Simulation summary

Within r²SCAN+rVV10, a C atom (in C5H7O2; bonded to H and 2 C) of reacted acetylacetone (enol) (split into C5H7O2 (on Zn) and H (on O)) on hydroxylated wurtzite ZnO(0001) surface with 5.6 OH per nm² in bridge sites (adsorbate coverage of 0.92 per nm²) (remark: the slab has an unscreened polarization field; other products may be lower) is found to have a bond length C-H of 1.08 Å, a shortest bond length C-C of 1.40 Å, a longest bond length C-C of 1.41 Å and a height above the adsorbate-free surface's top heavy atom of 2.0 Å.